DFT results

Sr2AlGeP (space group P21/m), (010) surface, 16.9 Å film
functional: LDA
remark: doubtful: it includes the strain energy of another functional's geometry
surface energy: 1.0 J/m²

La2CrAl3 (space group P63/mmc), (10-10) surface, 4.9 Å film
functional: GGA-PBEsol
surface energy: 1.1 J/m²

(11-20)-oriented SrMgGa4 surface (space group P-6m2, No. 187), 11.0 Å film
functional: PET-OMat-S (machine-learned potential)
surface energy: 0.5 J/m²

(111)-oriented RhO2 surface (space group Pa-3, No. 205), 8.3 Å film
functional: r²SCAN
surface energy: 1.6 J/m²

CoAl6Ge2 (space group P-62m), (10-10) surface, 23.0 Å film
functional: PET-OMat-S (machine-learned potential)
surface energy: 0.7 J/m²

(11-20)-oriented Sc2InSe surface (space group R-3m, No. 166), 7.3 Å film
functional: HISS
remark: doubtful: it includes the strain energy of another functional's geometry
surface energy: 1.1 J/m²

(100)-oriented InGa3Al2As6 surface (space group C2, No. 5), 12.1 Å film
functional: PET-OMat-S (machine-learned potential)
surface energy: 0.6 J/m²

(001)-oriented VIr2Al8 surface (space group Immm, No. 71), 16.6 Å film
functional: r2SCAN+SOC
surface energy: 2.1 J/m²

Ca3Al2O6 (space group I4/mmm), (101) surface, 7.2 Å film
functional: rigid-ion Morse (force field)
surface energy: 1.2 J/m²

(110)-oriented MgPtPdAl surface (space group F-43m, No. 216), 8.7 Å film
functional: optB88-vdW
remark: doubtful: it includes the strain energy of another functional's geometry
surface energy: 1.3 J/m²

Nb5Te4 (space group I4/m), (101) surface, 6.8 Å film
functional: SOGGA
remark: doubtful: it includes the strain energy of another functional's geometry
surface energy: 1.3 J/m²

(001)-oriented Mg3WN3 surface (space group Cmcm, No. 63), 4.4 Å film
functional: GGA-PBEsol
surface energy: 1.0 J/m²